## a-SiO$_2$ (4.1 Si-CH$_3$/nm²), Cl atom (bonded to Si of the surface) of reacted SiCl4 (split into Cl3Si (on O) and Cl (on Si)), adsorption density 0.69 nm⁻²
r²SCAN on r²SCAN+rVV10 geometries results
remark: one small patch, and a learned potential made the glass; other products may be lower
Bader charge of Cl (ground state): -0.77 e
Bader charge of Cl (with the core hole, counting its charge): 0.04 e
adsorbate's gain of Bader electrons with the core hole (which overstates the charge transfer): 0.19

## a-InGaZnO$_4$ model prepared by cooling at 270 K/ps, O atom (bonded to 3 In and 1 Ga; 3.36 Å from the defect) at an O vacancy (charge 0; the missing O was bonded to 2 In and 1 Ga; nearest metals Ga at 1.7 Å, In at 2.0 Å, In at 2.5 Å, Zn at 2.9 Å and In at 3.0 Å)
DFT-r2SCAN results
remark: not checked against measurements; a learned potential made the glass; with the core hole its sign may differ
initial-state O 1s binding-energy shift (relative to its element's mean in the defect-free film): 0.73 eV
initial-state O 1s binding-energy shift (relative to the same atom without the defect): 0.21 eV

## free-standing HfO$_2$ slab (parent phase: tetragonal P42/nmc, orientation: (001), cation layers: 6), indices referred to a 3.6 × 3.6 × 5.2 Å cell, 1 O adsorbed as peroxide per 25 Å² surface cell on each side
one-shot HSE06 on r²SCAN+rVV10 orbitals and geometries results
remark: not checked against measurements; it may have no barrier to the lower form; only metastable
surface energy (mean of both faces, relative to the crystal and free O2 at 0 K): 1.52 J/m²
energy relative to the bulk monoclinic (P21/c) phase and free O2 at 0 K: 556.7 meV per cation
energy change from the bare film (per O added as a peroxide, taking up O2, negative if favorable): 0.293 eV
change in ionisation energy from the bare film (from the bulk band edge, mean of both faces): -0.06 eV

## Mo (Im-3m), Sn on Mo's site at the 1/2⟨111⟩ screw dislocation, Burgers vector 1/2⟨111⟩, line along ⟨111⟩, one defect per 8.1 Å of line
r²SCAN on PBEsol geometries results
remark: this method missed its lab check in other metals
binding energy to the dislocation (positive if they attract): 0.59 eV

## bare silicon (001) surface with a 2×1 reconstruction, band of the Si-Cl stretch of Cl bonded to Si (one mode per cell) at the reacting site after the step SiH3Cl(g) → SiH2Cl* + H* (at the two atoms of one dimer (bare Si and bare Si)), simulation cell of 2.4 nm²
r²SCAN+rVV10 results
remark: the product may have lower forms
harmonic wavenumber: 526 cm-1
harmonic wavenumber with D in place of H: 513 cm-1

## surface reaction CF$_3$C(O)CC(CF$_3$)O_ads → CC(CF$_3$)O_ads + CF$_3$CO_ads over Ru(0001)
r²SCAN+rVV10//rev-vdW-DF2 results
remark: not checked against measurements
reaction energy (each species adsorbed separately): -0.13 eV